DFT results

With rev-vdW-DF2, we obtain for the reaction Ru(acac)2(CO)* → Ru(acac)(CO)* + acac* on Ru(10-15) (acac: acetylacetonate) (remark: this method missed its lab check; the barrier may be too low, as DFT didn't follow the whole path) a forward barrier E_a,fwd, referenced to the adsorbed reactant of 0.33 eV.
With rev-vdW-DF2, we obtain for the surface reaction MoO2F2_ads → MoOF2_ads + O_ads on Mo(110) with 23.2 × 10¹⁴ cm⁻² of preadsorbed B (lateral cell area: 1.12 nm²) (remark: this method missed its lab check on clean surfaces' barriers) a forward barrier E_a,fwd, referenced to the adsorbed reactant of 0.75 eV.
Calculations on the reaction Ir(C2H4)2(Cp)* → Ir(C2H4)(Cp)* + C2H4* on Ir(211) precovered with 1.6 (Cp) per nm² (lateral cell area: 1.82 nm²) with optB88-vdW//rev-vdW-DF2 (remark: the same calculation in rev-vdW-DF2 missed its lab check on clean surfaces' barriers; an adsorbate's ring lies on the surface, and has nearly left its metal) yield a forward barrier E_a,fwd, referenced to the adsorbed reactant of 0.56 eV.